Calculated properties

| compound | space group | case | theory | remark | result |
|---|---|---|---|---|---|
| amorphous InGaZnO4 | - | Zn atom (bonded to 5 O; 3.80 Å from the defect) at an O vacancy (charge 0; the missing O was bonded to 1 In, 1 Ga and 1 Zn; nearest metals In at 1.6 Å, Ga at 1.6 Å, Zn at 2.7 Å, Zn at 3.1 Å and Ga at 3.4 Å) | r²SCAN | such values missed their lab check; a learned potential made the glass | ⁶⁷Zn NQCC (C_Q) 11.8 MHz; asymmetry η_Q of the quadrupole coupling tensor 0.77 |
| the aqueous cleavage of the Si-N bond of Si(OH)3-NH2 (a cluster model of silicon nitride) by acid hydrolysis with H3O⁺ | - | 4 further explicit waters, etchant at 1 mol/L, associative path | ωB97M-V/SMD//B3LYP-D4 | this method missed its lab check; ωB97M-V's Si-N barriers are far below those from measured etch rates | gas-phase ΔE_el part of the activation Gibbs energy at 25 °C 45.4 kJ mol⁻¹; continuum solvation contribution to the Gibbs energy of activation at 25 °C -12.2 kJ mol⁻¹; zero-point vibrational energy (ZPVE) contribution to the Gibbs energy of activation at 25 °C -7.3 kJ mol⁻¹; thermal enthalpy part of the Gibbs energy barrier at 25 °C -1.5 kJ mol⁻¹; −TΔS‡ at 25 °C 3.8 kJ mol⁻¹ |
| reaction Mo(N(CH3)2)4* → Mo(N(CH3)2)3* + N(CH3)2* on Mo(110) precovered with 11.4 H per nm² | - | lateral cell area: 1.75 nm² | harmonic transition-state theory on rev-vdW-DF2 | this method missed its lab check on clean surfaces' barriers; may be too fast, as any rise to the separated fragments isn't counted | log10 of the forward rate coefficient in s⁻¹ at 200 °C 10.8; log10 of the forward rate coefficient in s⁻¹ at 300 °C 11.0; log10 of the forward rate coefficient in s⁻¹ at 400 °C 11.2; log10 of the reactive sticking coefficient at 300 °C, neglecting site blocking by the layer 0.0 |
| Si-Si bond cleavage in Si(SiH3)2(OH)-SiH3 (a cluster model of silicon) by HF2⁻ in aqueous solution | - | 2 added explicit waters, c(etchant) = 1 mol/L, along the associative path | ωB97M-V/SMD//B3LYP-D4 | this method missed its lab check | electronic energy of the exit-channel complex relative to the separated-reactant asymptote -154.1 kJ mol⁻¹ |
| polar orthorhombic (Pca21) Hf0.5Zr0.5O2 with Sc on 6.25% of the cation sites and compensating vacancies on 1.56% of the O sites | - | (001) film at -2% biaxial strain, one quasi-random Hf15Zr15Sc2O63 cell, uniform polarization reversal with the polar and spacer layers swapping roles | GGA-PBEsol | the same calculation in r2SCAN+rVV10 missed its lab check; real films switch at far lower fields | intrinsic coercive field for forward switching, from the steepest slope of the energy path 11.4 MV/cm; E_c (intrinsic, max. path slope, backward) 10.2 MV/cm |
| HfCp(NMe2)3 adsorbed on bare Cu2O(111) | - | not dissociated, surface concentration 0.81E14 cm-2 | HSE06-D3//r²SCAN+rVV10 | not checked against measurements; partly dissociated, with a bond stretched by over 18%; distant slab atoms move, so it may depend on the cell's size; the surface is metastable, as it has a lower form | adsorption energy (negative if bound) -3.57 eV |
| interstitial Cu in amorphous TiO2 | - | q = +1, E_F = E_g/2 above the VBM, average of the lowest-energy sites of all cells | PBEsol on r²SCAN geometries | not checked against measurements; a learned potential made the glass | heat of solution relative to bulk Cu -0.21 eV; solution energy with a gas-phase Cu atom as reference -4.29 eV |
| monoclinic (P21/c) ZrO2 with Ga on 3.12% of cation sites and F on 1.56% of anion sites | - | 0 GPa, Zr31GaO63F quasirandom supercell, single configuration | GGA-PBEsol | - | direction-averaged clamped-strain static permittivity 20.3; lowest principal static dielectric constant at constant strain 16.8; intermediate principal static dielectric constant at constant strain 21.3; highest principal static relative permittivity at constant strain 22.8 |
| H2O2-mediated Y–O bond scission in the Y2O3 model cluster Y(OH)F(H2O)-OY(OH)2(H2O) in water without cleavage of the etchant's O–O bond | - | 3 additional explicit water molecules, 1 M etchant, alternative to the lowest pathway found, incoming group binds to the metal first | ωB97M-V/SMD//B3LYP-D4 | this method missed its lab check; the metal has fewer neighbors than in many solids, so may react far more easily than its film; the metal may hold too few waters; ωB97M-V's barriers on metals are below measured ones; forms with a further bridge, which can be much lower, were left out | Gibbs energy of activation at 25 °C taken as the largest increase from the reactants or any preceding minimum 48.5 kJ mol⁻¹ |
| gas-phase reaction Ni(CO)3(CNMe) → Ni(CO)3 + CNMe | - | CNMe: methyl isocyanide | r²SCAN-D4//PBE0-D3(BJ) | this method missed its lab check | BDE at 298 K 147.2 kJ mol⁻¹ |
| Si(111) surface with each topmost Si atom bonded to one H atom | - | etch step (*Si)GeH2F + HF(g) + H2O(g) → *SiH + GeH2F2(g) + H2O(g) (HF breaking the last Ge-Si back bond, with H2O as the proton's relay), 1.15 nm² slab model | HSE06-D3(BJ)//r²SCAN+rVV10 with a ωB97M-V cluster correction | r2SCAN+rVV10 missed its lab check on barriers | activation barrier relative to the adsorbed reactants 2.21 eV; transition-state energy relative to the separated reactants 1.35 eV; activation energy of the reverse reaction starting from the adsorbed products 1.97 eV |
| hydroxylated α-Al2O3 substrate, (0001) face, bridging OH site density 15.3 nm⁻² | - | reaction O-AlMe2* + H2O2 → O-AlMe(OMe)* + H2O (oxidant's insertion; following O-H* + AlMe3 → O-AlMe2* + CH4; the grafted Al is bonded to one O and one OH of the surface), lateral cell area of 1.37 nm² | rev-vdW-DF2//r²SCAN+rVV10 | not checked against measurements | adsorption energy of the reactant before it reacts (negative values mean binding) -0.70 eV; energy change on going from the separated reactants to the separated products -3.87 eV; reaction energy ΔE, separated reactants → separated products, at the most favorable site found -4.05 eV; energy of reaction from isolated reactants to adsorbed products, before any product desorbs -4.59 eV; desorption energy of the volatile product 0.72 eV |
| gas-phase protolysis WH2Cp2 + CH3OH → WH2(CH3O)Cp + CpH | - | - | PW6B95-D3(BJ)//ωB97X-D3(BJ) | the same calculation in ωB97M-V missed its lab check on activation energies; part of the path wasn't followed, so the barrier may be higher | activation enthalpy ΔH‡ at 298 K for the singlet pathway from isolated reactants 151.9 kJ mol⁻¹ |
| rhodium metal (Rh) | #225 | [111] tensile test at a constant confining pressure of 8 GPa, other stresses relaxed, stress and strain measured from the hydrostatically compressed state | r²SCAN | run without spin, though a magnetic state lies lower at the highest stress; past the first instability in r2SCAN | d(Rh–Rh) (most elongated Rh–Rh bond, tensile strain ε = 10%) 2.830 angstrom; d(Rh–Rh) (most elongated Rh–Rh bond, tensile strain ε = 12.5%) 2.873 angstrom; d(Rh–Rh) (most elongated Rh–Rh bond, tensile strain ε = 15%) 2.917 angstrom; d(Rh–Rh) (most elongated Rh–Rh bond, tensile strain ε = 17.5%) 2.961 angstrom; d(Rh–Rh) (most elongated Rh–Rh bond, tensile strain ε = 20%) 3.006 angstrom; d(Rh–Rh) (most elongated Rh–Rh bond, tensile strain ε = 22.5%) 3.052 angstrom |
| an adatom of Te on free-standing monolayer 2H-MoS2 | - | - | HSE06 | such sites, shapes and spins missed their lab check | μ_spin, net, at charge +1 1 Bohr magnetons; d_NN(Te–S), q = +1 2.38 angstrom; height of tellurium above the surface atomic plane of the 2D layer (charge state +1) 2.33 angstrom; atomic charge of Te by Bader partitioning, total charge +1 0.48 e; μ_spin, net, at charge 0 0.0 Bohr magnetons; d_NN(Te–S), q = 0 2.33 angstrom |
| methylated amorphous SiO2 with 2.8 × 10¹⁴ Si-CH3/cm² and 1.4 × 10¹⁴ OH/cm² (SiOCH model) | - | 1-hexyne adsorbed, 1.45 nm² slab cell, gas phase at 10 Pa | transition-state theory on rev-vdW-DF2//r²SCAN+rVV10 | not checked against measurements; one patch of a glass that a learned potential made; the slab may have a lower form | log10 of the fractional coverage of physisorbed or chemisorbed intact molecules in equilibrium with the gas at 250 °C, not counting reactions -6.8 |